## Co2Ni4Zr, thin (101)-oriented layer, roughly 11 angstroms thick, using the ordered phase's crystallographic axes
DFT-r2SCAN results
work function φ: 4.78 eV